DFT results

According to PBE, Li2 N1 Ru1 (No. 191) has a volume of 10.9 Å³/atom.